Calculated properties

Calculations on ScInS3 (scandium indium sulfide) [P21/m] (uniaxial strain ∥ [010]: +0.75%) with rVV10 (remark: without LO-TO splitting) yield a highest Γ-point phonon frequency of 355 1/cm.